Calculated properties

Formula	Space group	System	Functional	Result
scandium magnesium nitride (ScMg$_8$N$_2$)	P-3m1, no. 164	-	r2SCAN	phonon-limited resistivity along the most conductive direction at 300 K 7.06 μΩ-cm; maximum-to-minimum directional resistivity ratio 26.60; Ziman resistivity ρ$_e$-ph at T = 77 K (r²SCAN) 1.25 μΩ-cm; phonon-limited temperature coefficient of resistivity α (r2SCAN, 300 K) 0.386 % per K; electron transport lifetime τ$_{tr}$ at 300 K (Drude model, r2SCAN) 22.6 fs; Drude plasma frequency calculated with r2SCAN 4.56 eV
zirconium titanium silicide (ZrTiSi)	P-62m, no. 189	-	r2SCAN	phonon-limited resistivity along the most conductive direction at 300 K 17.97 μΩ-cm; maximum-to-minimum directional resistivity ratio 4.18; Ziman resistivity ρ$_e$-ph at T = 77 K (r²SCAN) 3.55 μΩ-cm; phonon-limited temperature coefficient of resistivity α (r2SCAN, 300 K) 0.399 % per K; electron transport lifetime τ$_{tr}$ at 300 K (Drude model, r2SCAN) 19.7 fs; Drude plasma frequency calculated with r2SCAN 2.61 eV
calcium yttrium nitride (Ca$_2$YN$_2$)	P-3m1, no. 164	spin-orbit: if heavy	r2SCAN	phonon-limited resistivity along the most conductive direction at 300 K 5.99 μΩ-cm; maximum-to-minimum directional resistivity ratio 86.64; ρ$_{ph}$(77 K) from Ziman's formula (r2SCAN, with any SOC correction) 0.64 μΩ-cm; temperature coefficient of the phonon-limited resistivity at 300 K (r2SCAN, with any spin-orbit correction) 0.425 % per K; τ$_{Drude}$ (300 K, r2SCAN, SOC-corrected where applicable) 94.9 fs; Drude plasma energy at the r2SCAN level, with any correction for the spin-orbit interaction 2.40 eV
manganese cobalt boride (Mn$_3$CoB$_4$)	Cmc2$_1$, no. 36	-	PBEsol	phonon-limited resistivity along the most conductive direction at 300 K 107.85 μΩ-cm; mean spin polarisation of the phonon-limited current 37 %; absolute value of the average spin polarisation of the phonon-limited current 37 %; highest spin polarisation of the phonon-limited conductivity along any direction 53 %
TiSiTe	P4/nmm, no. 129	spin-orbit: if heavy	the Boltzmann equation for a metal (on r2SCAN's electron-phonon coupling, with PBEsol's spin-orbit correction)	phonon-limited resistivity along the most conductive direction at 300 K 14.77 μΩ-cm; maximum-to-minimum directional resistivity ratio 18.10; τ$_{Drude}$ (300 K, r2SCAN, SOC-corrected where applicable) 26.2 fs; ρ(300 K) for 8 nm × 8 nm wire (r2SCAN, SOC-corrected where applicable) 35.7 μΩ-cm
titanium beryllium silicide (TiBeSi)	P-6m2, no. 187	-	r2SCAN	phonon-limited resistivity along the most conductive direction at 300 K 11.50 μΩ-cm; maximum-to-minimum directional resistivity ratio 1.28; Ziman resistivity ρ$_e$-ph at T = 77 K (r²SCAN) 0.95 μΩ-cm; phonon-limited temperature coefficient of resistivity α (r2SCAN, 300 K) 0.437 % per K; electron transport lifetime τ$_{tr}$ at 300 K (Drude model, r2SCAN) 36.1 fs; Drude plasma frequency calculated with r2SCAN 3.17 eV
Ca4ZnGa3	Pmm2	-	r2SCAN	phonon-limited resistivity along the most conductive direction at 300 K 28.00 μΩ-cm; maximum-to-minimum directional resistivity ratio 7.28; Ziman resistivity ρ$_e$-ph at T = 77 K (r²SCAN) 11.18 μΩ-cm; phonon-limited temperature coefficient of resistivity α (r2SCAN, 300 K) 0.344 % per K; electron transport lifetime τ$_{tr}$ at 300 K (Drude model, r2SCAN) 6.9 fs; Drude plasma frequency calculated with r2SCAN 3.68 eV
manganese cobalt arsenide (MnCo$_2$As)	Fm-3m, no. 225	-	PBEsol	phonon-limited resistivity along the most conductive direction at 300 K 12.01 μΩ-cm; mean spin polarisation of the phonon-limited current 86 %; absolute value of the average spin polarisation of the phonon-limited current 86 %; highest spin polarisation of the phonon-limited conductivity along any direction 86 %
Ti$_3$GeN	Cmcm, no. 63	spin-orbit: if heavy	r2SCAN	phonon-limited resistivity along the most conductive direction at 300 K 16.25 μΩ-cm; maximum-to-minimum directional resistivity ratio 4.32; ρ$_{ph}$(77 K) from Ziman's formula (r2SCAN, with any SOC correction) 2.61 μΩ-cm; temperature coefficient of the phonon-limited resistivity at 300 K (r2SCAN, with any spin-orbit correction) 0.415 % per K; τ$_{Drude}$ (300 K, r2SCAN, SOC-corrected where applicable) 15.0 fs; Drude plasma energy at the r2SCAN level, with any correction for the spin-orbit interaction 3.26 eV
intermetallic Rh$_6$Sn$_5$Bi	P31m, no. 157	-	r2SCAN	phonon-limited resistivity along the most conductive direction at 300 K 9.08 μΩ-cm; maximum-to-minimum directional resistivity ratio 9.29; Ziman resistivity ρ$_e$-ph at T = 77 K (r²SCAN) 4.33 μΩ-cm; phonon-limited temperature coefficient of resistivity α (r2SCAN, 300 K) 0.349 % per K; electron transport lifetime τ$_{tr}$ at 300 K (Drude model, r2SCAN) 12.8 fs; Drude plasma frequency calculated with r2SCAN 4.14 eV
intermetallic HfMn$_3$Co$_4$	P4/mmm, no. 123	-	PBEsol	phonon-limited resistivity along the most conductive direction at 300 K 13.18 μΩ-cm; mean spin polarisation of the phonon-limited current -52 %; absolute value of the average spin polarisation of the phonon-limited current 52 %; highest spin polarisation of the phonon-limited conductivity along any direction 58 %
lithium calcium oxide (Li$_2$CaO)	P4/nmm, no. 129	-	PBEsol	phonon-limited resistivity along the most conductive direction at 300 K 18.31 μΩ-cm; maximum-to-minimum directional resistivity ratio 516.12; Ziman resistivity ρ$_e$-ph at T = 77 K 3.81 μΩ-cm; phonon-limited TCR at 300 K 0.377 % per K; Drude relaxation time at 300 K 13.0 fs; Drude plasma frequency ω$_p$ from PBEsol 3.70 eV
FeNiPt	Imm2	-	PBEsol	phonon-limited resistivity along the most conductive direction at 300 K 3.83 μΩ-cm; mean spin polarisation of the phonon-limited current 81 %; absolute value of the average spin polarisation of the phonon-limited current 81 %; highest spin polarisation of the phonon-limited conductivity along any direction 90 %
niobium technetium silicide (Nb$_3$TcSi$_8$)	C222, no. 21	spin-orbit: if heavy	r2SCAN	phonon-limited resistivity along the most conductive direction at 300 K 135.62 μΩ-cm; maximum-to-minimum directional resistivity ratio 1.02; ρ$_{ph}$(77 K) from Ziman's formula (r2SCAN, with any SOC correction) 15.54 μΩ-cm; temperature coefficient of the phonon-limited resistivity at 300 K (r2SCAN, with any spin-orbit correction) 0.390 % per K; τ$_{Drude}$ (300 K, r2SCAN, SOC-corrected where applicable) 9.1 fs; Drude plasma energy at the r2SCAN level, with any correction for the spin-orbit interaction 1.98 eV
intermetallic FeNi$_2$Zn	P4/mmm, no. 123	-	PBEsol	phonon-limited resistivity along the most conductive direction at 300 K 4.12 μΩ-cm; mean spin polarisation of the phonon-limited current 75 %; absolute value of the average spin polarisation of the phonon-limited current 75 %; highest spin polarisation of the phonon-limited conductivity along any direction 82 %
titanium beryllium carbide (Ti$_3$Be$_2$C$_4$)	R-3m, no. 166	-	r2SCAN	phonon-limited resistivity along the most conductive direction at 300 K 11.02 μΩ-cm; maximum-to-minimum directional resistivity ratio 1.52; Ziman resistivity ρ$_e$-ph at T = 77 K (r²SCAN) 0.40 μΩ-cm; phonon-limited temperature coefficient of resistivity α (r2SCAN, 300 K) 0.564 % per K; electron transport lifetime τ$_{tr}$ at 300 K (Drude model, r2SCAN) 25.7 fs; Drude plasma frequency calculated with r2SCAN 3.91 eV